Computed values

crystal & symmetry & functional & result & measured \\
\hline
Cr1 Na4 S8 Y3 & R-3m & r²SCAN & electron effective mass for density of states calculations 1.1 m_0; effective density of states in the conduction band at 300 K 3.1e+19 per cm³; splitting between the lowest CB and the next like-spin CB 0.26 eV; hole mass 1.3 m_0; effective hole mass for density of states calculations 2.3 m_0; effective valence band density of states (300 K) 9e+19 per cm³ & - \\
Gd2 Mo1 O8 Ti1 & I-4 & r²SCAN & electron eff. mass (ab plane) 2.5 m_0 & - \\
Cu7 Si2 Zn1 & I4/mmm & r²SCAN & Cu 3d electron count per atom (filled states) 9.7; band center ε_3d − E$_{F}$ of occupied Cu states -3.47 eV; Zn 3d electron count per atom (filled states) 10; band center ε_3d − E$_{F}$ of occupied Zn states -7.64 eV; Si 3p electron count per atom (filled states) 3.6; band center ε_3p − E$_{F}$ of occupied Si states -3.92 eV & - \\
Ca1 F2 & P-62m & r²SCAN & energy above hull (E$_{hull}$) 45 meV per atom; atomisation energy per atom 5.48 eV/atom; mass density 3.57 g cm⁻³ & Ca1 F2 (Fm-3m): cohesive energy = 370.6 kcal/mol (experimental atomization energy per formula unit), density = 3.18 g/cm³ (natural) \\
Sc6Sn2ON & Fm-3m & r²SCAN & calculated bandgap 0.00 eV & - \\
F6 P1 Rb1 & R-3m & HSE06 & calculated minimum vertical gap between the valence and conduction bands 10.05 eV; calculated SOC-corrected band gap 9.95 eV & - \\
Cu4 In1 & I4/m & r²SCAN & Cu 3d electron count per atom (filled states) 9.8; band center ε_3d − E$_{F}$ of occupied Cu states -3.17 eV; In 5s electron count per atom (filled states) 1.3; band center ε_5s − E$_{F}$ of occupied In states -6.55 eV; In 5p electron count per atom (filled states) 2.8; band center ε_5p − E$_{F}$ of occupied In states -3.85 eV & - \\
FeCoSi & P-62m & r²SCAN & Fe 3d electron count per atom (filled states) 6.8; band center ε_3d − E$_{F}$ of occupied Fe states -2.99 eV; Co 3d electron count per atom (filled states) 8.0; band center ε_3d − E$_{F}$ of occupied Co states -2.27 eV; Si 3p electron count per atom (filled states) 3.1; band center ε_3p − E$_{F}$ of occupied Si states -4.54 eV & - \\
Co3 Fe4 & R3m & r²SCAN & Fe 3d electron count per atom (filled states) 6.7; band center ε_3d − E$_{F}$ of occupied Fe states -2.85 eV; Co 3d electron count per atom (filled states) 7.7; band center ε_3d − E$_{F}$ of occupied Co states -2.99 eV & - \\
Ca2 O6 Ta1 V1 & P2$_{1}$/c & r2SCAN+U & maximum integrated spin magnetization within an atomic sphere 1.50 μB; energy difference E$_{non}$-AM − E$_{AM}$ between the most stable non-altermagnetic and altermagnetic orders -6.0 meV per magnetic atom & - \\
C$_{15}$H$_{18}$N$_{2}$O$_{2}$ & P1 & r2SCAN+rVV10 & electron effective mass along a direction 7° from [100] 4.1 m_0; electron effective mass at 23° from the b axis 13 m_0; effective electron mass at 16° to the ab-plane normal 20 m_0 & - \\
Ga1 Pd1 Rh1 Zr1 & I-4m2 & r²SCAN & lightness in the CIE L*a*b* color space 78; a* value -2; CIELAB b* (+ yellow, − blue) 1; CIE 1976 a,b chroma 2 & - \\